| formula | system | method | remark | result |
|---|---|---|---|---|
| the reaction SiOC(CH3)(CHC(CH3)(O))* → acac* + Si* on Ru(10-11) | acac: acetylacetonate | RPBE//rev-vdW-DF2 | - | ETS − EIS, with the adsorbed reactant as initial state 0.91 eV |
| *MoO(C2H5)Cl2 → *MoO(C2H4)Cl2 + *H over Mo(110) | - | RPBE//rev-vdW-DF2 | - | ETS − EIS, with the adsorbed reactant as initial state 0.75 eV |
| decomposition of adsorbed IrCl to Ir and Cl adatoms on Ir(111) precovered with 5.8 × 10¹⁴ I atoms/cm² | cell cross-section 1.03 nm^2 | r2SCAN+rVV10//rev-vdW-DF2 | the same calculation in rev-vdW-DF2 missed its lab check on clean surfaces' barriers | ETS − EIS, with the adsorbed reactant as initial state 0.47 eV; reverse activation energy relative to the separately adsorbed products 0.79 eV; coverage-induced shift of the transition-state energy from its clean-surface value, both relative to the gas phase -0.27 eV |
| Si3H8(ads) → SiH3SiH2SiH2(ads) + H(ads) on C54-TiSi2(131) (Si/Ti termination, a < b < c) | - | r2SCAN+rVV10//rev-vdW-DF2 | the same calculation in rev-vdW-DF2 missed its lab check; it probably has a faster way to split | ETS − EIS, with the adsorbed reactant as initial state 0.28 eV; ETS relative to the gas-phase reactant -2.16 eV |
| Mo(OH)* → Mo* + OH* on Si-terminated MoSi2(112) in its tetragonal structure | - | r2SCAN+rVV10//rev-vdW-DF2 | the same calculation in rev-vdW-DF2 missed its lab check; the saddle is mainly another motion than the bond's breaking | ETS − EIS, with the adsorbed reactant as initial state 1.30 eV |
| decomposition of adsorbed RhCl(CO)2 to adsorbed RhCl(CO) and adsorbed CO on Rh(111) with 6.0 preadsorbed O atoms per nm² | cell cross-section 1.01 nm^2 | r2SCAN+rVV10//rev-vdW-DF2 | the same calculation in rev-vdW-DF2 missed its lab check on clean surfaces' barriers; the barrier may be too high, as the path starts above the reactants' lowest state; the slab's lower magnetic state isn't used | ETS − EIS, with the adsorbed reactant as initial state 0.27 eV; ETS relative to the gas-phase reactant -2.68 eV; coverage-induced shift of the transition-state energy from its clean-surface value, both relative to the gas phase 1.15 eV |
| surface reaction AlFI_ads → AlF_ads + I_ads on IrAl(110), Al/Ir termination | - | rev-vdW-DF2 | this method missed its lab check; DFT didn't follow the whole path | ETS − EIS, with the adsorbed reactant as initial state 0.15 eV |